Calculated properties

## reaction Hf(NH2)(Cp)* → HfCp(NH)* + H* on Hf/N-terminated HfN(100)
harmonic transition-state theory on optB88-vdW//rev-vdW-DF2 results
remark: the same calculation in rev-vdW-DF2 missed its lab check on barriers; the barrier may be too low, as DFT didn't follow the whole path
log10 of the forward rate constant in s⁻¹ (200 °C): 6.4
log10 of the forward rate constant in s⁻¹ (300 °C): 7.5
log10 of the forward rate constant in s⁻¹ (400 °C): 8.3
log10 of the backward rate constant in s⁻¹ (300 °C, per site at unit coverages): 2.7

## cluster of 5 silver atoms on the otherwise adsorbate-free (110) face of rutile TiO$_{2}$, unreacted adsorbed state
rev-vdW-DF2 results
remark: the same calculation in r2SCAN+rVV10 missed its lab check; the heaped form may be barely stable, or a saddle; depends on the slab's thickness
energy of the heaped or upright form less the flat-lying form: 0.57 eV

## fivefold-coordinated site on GaF$_{3}$(01-12), ligand transfer F* + SiCl3(CH3) → Cl* + SiFCl2(CH3), which hands Cl to a top Ga atom (originally bonded to 5 F), periodic surface cell, 2.01 nm² in area
transition-state theory on r²SCAN+rVV10 results
remark: this method missed its lab check on barriers
log10 of the rate of crossing the barrier in s⁻¹ (from the gas at 1 Torr, per free site, 250 °C): 4.0
log10 of the rate of crossing the barrier in s⁻¹ (from the gas at 1 Torr, per free site, 350 °C): 3.3
log10 of the rate constant of crossing the barrier in s⁻¹ (from the adsorbed state, 150 °C): 7.2
log10 of the rate constant of crossing the barrier in s⁻¹ (from the adsorbed state, 250 °C): 8.1
log10 of the rate constant of crossing the barrier in s⁻¹ (from the adsorbed state, 350 °C): 8.8

## tetragonal niobium trialuminide (NbAl$_{3}$) [I4/mmm, no. 139], chlorine trapped by the aluminum vacancy, energetically preferred site on the Al sublattice
RPBE on rescaled r²SCAN geometries results
remark: not checked against measurements
log10 of the vacancies per host atom needed to trap half of the Cl (100 °C): -54.8
log10 of the vacancies per host atom needed to trap half of the Cl (400 °C): -30.5
log10 of the vacancies per host atom needed to trap half of the Cl (800 °C): -19.2

## the gas-phase oxidative addition MoI4 + N2H4 → Mo(NH2)2I4
PW6B95-D3(BJ) on a saddle from the learned potential OrbMol-v2 results
remark: not checked against measurements; DFT didn't confirm this saddle
transition-state electronic energy relative to the separated reactants (singlet path, step 2 of 2): 64.4 kJ/mol

## clean (110) facet of GaAs, etch step (*As)2(*AsH)GaF → the surface without it + GaF(g) (GaF leaving; once the site has reacted with 1 HF), simulation box with 1.35 nm² in-plane area
HSE06-D3(BJ)//r²SCAN+rVV10 results
remark: a structure isn't fully relaxed; it's only for a move to another site; its electronic state is in doubt; its k-points omit Γ, so the gap may be too wide; the saddle may be that of another motion
computed gap of the thin slab with its surface states (at the transition state): 0.42 eV

## amorphous InGaZnO$_{4}$ surface with 6.9 OH groups per nm², band of the symmetric C-H stretch of CH2 bonded to C and Zn (one mode per cell) at the reacting site before the step O-H* + O-ZnEt* → (O)2Zn* + C2H6 (earlier: ZnEt2 binds at O-H and loses Et as C2H6), computational cell 1.2 nm² in area
r²SCAN+rVV10 results
remark: one small patch, and a learned potential made the glass
mean length of the stretching bonds: 1.095 Å
Cartesian force constant between the bond's two atoms (along the bond): 29.5 eV/Å²

## clean (-111) surface of monoclinic HfO$_{2}$, one impact of a neutral 5 eV H atom, normal incidence, impact parameters 0.80 Å to O (1.2 Å deep) and 1.59 Å to Hf (1.2 Å deep), slab at 0 K, depth measured from the topmost host atom, positive inward
r²SCAN molecular dynamics results
remark: the total energy wasn't well conserved; one trajectory, not a mean
kinetic energy of the projectile (at 14.6 fs): 3.14 eV
kinetic energy of the projectile (at 17.1 fs): 3.29 eV
kinetic energy of the projectile (at 31.1 fs): 0.42 eV
kinetic energy of the projectile (at 46.7 fs): 2.10 eV
kinetic energy of the projectile (at 87.5 fs): 1.31 eV
kinetic energy of the projectile (at 152.1 fs): 0.96 eV

## BN [F-43m], As on B's site, neutral
HSE06 (partly with r²SCAN force constants) + T-matrix results
remark: not checked against measurements; from a small supercell, whose images affect the defect strongly
lowest resonant phonon-scattering frequency (sharp or broad, from the scattering phase shifts): 7.0 THz

## bixbyite (Ia-3) Y$_{2}$O$_{3}$ with a hydroxylated (111) face carrying bridging OH at an areal density of 3.1 nm⁻², C atom (in CHO2; bonded to H and 2 O) of reacted HCOOH (split into CHO2 (on Y) and H (on O)), at a coverage of 0.52/nm²
r²SCAN+rVV10 results
remark: other products may be lower
bond length C-H: 1.11 Å
shortest bond length C-O: 1.25 Å
longest bond length C-O: 1.26 Å
height above the adsorbate-free surface's top heavy atom: 1.0 Å

## Si atom adsorbed on the Si-terminated C49-ZrSi$_{2}$(110) surface, surface reconstructed within the as-cleaved cell, lowest-energy structure found
DFT (PBEsol) results
remark: the same calculation in r2SCAN missed its lab check on pure metals' adatoms; its lowest form is Si vacancy plus 2 × Si adatom; may not be converged with the cell's size; a lower path may exist; this form of the face wouldn't be stable in equilibrium
migration barrier (along [001]): 0.86 eV
saddle-point energy relative to the unreconstructed defect (along [001]): 0.54 eV

## MoN [Pnma], interstitial Rh
DFT (r2SCAN) results
remark: not checked against measurements; the perfect host can distort, which makes this less sure
solution energy (against bulk Rh): 7.60 eV

## gaseous SiBr(NMe2)2, name: bromobis(dimethylamido)silicon
binary-encounter-Bethe (BEB) theory on Hartree-Fock orbitals with an ωB97M-V threshold results
remark: this method missed its lab check
peak total electron-impact ionization cross section: 22.1 Å²

## yttrium-doped Hf$_{0.5}$Zr$_{0.5}$O$_{2}$ in the polar Pca2_1 phase, Y on 12.5% of cation sites with compensating V_O on 3.12% of O sites, film constrained in plane to the (001) net of the polar phase, biaxially strained by +2%, own lowest-energy orientation, alloy modeled by one Hf$_{14}$Zr$_{14}$Y$_{4}$O$_{62}$ SQS
r²SCAN+rVV10 results
effective coordination number of Y: 6.7
mean bond length of Y: 2.302 Å
effective coordination number of Hf: 6.4
mean bond length of Hf: 2.128 Å
effective coordination number of Zr: 6.5
mean bond length of Zr: 2.148 Å

## Al$_{2}$O$_{3}$ film on the As-terminated In$_{0.5}$Ga$_{0.5}$As(001) substrate, As atom (bonded to 1 H at 1.51 Å, 1 Al at 2.45 Å, 1 Ga at 2.53 Å and 1 In at 2.66 Å; bonded to the added H; 1.4 Å into the In0.5Ga0.5As from the interface) at a regular As-As bond with added 2 H (charge +2; 1.1 Å into the In0.5Ga0.5As from the interface) in a stack
hybrid DFT (HSE06) results
remark: one small model of the interface; the alloy is an ordered stand-in; atoms move off their sites
intrinsic-atomic-orbital (IAO) charge of As (ground state): -0.12 e

## amorphous Ga$_{2}$O$_{3}$, O atom (neighbours Ga at 1.85 Å (which has 4 O), Ga at 1.88 Å (5 O), Ga at 2.01 Å (5 O)), pristine, quenched model 8
HSE06 ΔSCF on r²SCAN geometries results
remark: not checked against measurements; a learned potential made the glass
core-level O 1s binding-energy shift (relative to its element's mean in the defect-free film): -0.11 eV

## H abstraction step Ir(N,N′-dimethylacetamidinate)(CO)$_{2}$* → Ir(CH$_{3}$NC(CH$_{3}$)NCH$_{2}$)(CO)$_{2}$* + H* on iridium(111) at an Al precoverage of 11.2 nm⁻², 1.61 nm² cell, Me-amd: N,N'-dimethylacetamidinate
RPBE//rev-vdW-DF2 results
remark: the barrier may be far too high, as the path may not begin at the reactant's lowest pose; the search may have missed a lower arrangement of the layer; only an estimate, as no saddle converged; it binds differently on the clean surface
energy of the transition state less that on the clean surface, both relative to the gas: -0.40 eV

## 4H-silicon carbide [P6$_{3}$mc, no. 186], C self-interstitial neighboring an interstitial F atom, most stable geometry for each charge state
DD-r²SCAN results
remark: not checked against measurements
relaxation volume (charge -3, Fermi level at the valence band top): 20.5 Å³
relaxation volume (charge -3, Fermi level at the conduction band bottom): 19.1 Å³
slope of the formation energy with tensile biaxial strain in the (001) plane (charge -3, Fermi level at the valence band top): -496 meV/%
slope of the formation energy with tensile strain under uniaxial stress along [100] (charge -3, Fermi level at the valence band top, minimum over orientations): -283 meV/%
slope of the formation energy with tensile strain under uniaxial stress along [100] (charge -3, Fermi level at the valence band top, maximum over orientations): -28 meV/%

## clean Ta(110), ordered monolayer of the carboxylic acid C12H24O2 (R-COOH → RCOO* + ½ H2, R = undecyl), grafting density 3.72 molecules/nm², 2 per simulation cell
r²SCAN+rVV10 on rev-vdW-DF2 geometries results
remark: not checked against measurements; a carboxylate has bent over, and binds through its carbon too
reaction energy per molecule (from the uncoated surface and the gas, negative if favourable): -4.74 eV

## α-cristobalite SiO2(101) with 4.9 single silanols per nm², reaction O-Si(NMe2)3* + NH3 → O-Si(NH2)(NMe2)2* + HNMe2 (co-reactant's ligand exchange; following O-H* + Si(NMe2)4 → O-Si(NMe2)3* + HNMe2; the grafted Si is bonded to one O of the surface), 1.63 nm² cell
r²SCAN+rVV10 results
highest occupied level of the slab (before the step, relative to vacuum): -5.37 eV
lowest unoccupied level of the slab (before the step, relative to vacuum): -0.88 eV
change in the cell's outward dipole (at the transition state, from the surface before the step): 0.46 e Å

## clean Si(001)-(2×1) surface, band of the symmetric Si-Cl stretch of Cl bonded to Si (one mode per cell) at the reacting site after the step SiCl2(g) → SiCl2* (at neighbouring atoms of two dimers in one row (bare Ge and bare Ge)), computational cell 2.4 nm² in area
DFT (PBEsol) results
remark: not checked against measurements; the product may have lower forms
infrared intensity (per cell, field normal to the surface): 43 km/mol

## cubic titanium nitride (TiN) [Fm-3m, no. 225], Sb diffusion via vacancies, substitutional on the Ti site, paired with a Ti vacancy, chemical potentials limited by the elemental phases or spontaneous vacancy formation, competing compounds neglected
optB86b-vdW on r²SCAN geometries results
remark: the same calculation in r2SCAN missed its lab check; diffusion in real samples may be far faster
activation energy of diffusion with equilibrium vacancies (Ti-rich): 5.87 eV
activation energy of diffusion with equilibrium vacancies (N-rich): 3.36 eV

## initially bare Cu2O(111), after adsorbing 7.3 HBr per nm², 1.24 nm² cell
r²SCAN+rVV10 results
remark: a rebuilt layer, which a real surface needn't reach; from a provisional projection
mean ICOHP of the intact back bonds to Cu before the modification (lifted surface O bonded to 2 H of the added atoms): -3.28 eV
mean ICOHP of the intact back bonds to Cu after the modification (lifted surface O bonded to 2 H of the added atoms): -1.33 eV

## magnesium oxide (MgO), Pt incorporated on the Mg sublattice, charge +1, spin 1/2, about D4h symmetry
r²SCAN on HSE06 geometries results
net spin on all the Mg atoms: 0.01 electrons
net spin on all the O atoms: 0.39 electrons
net spin on all the Pt atoms: 0.60 electrons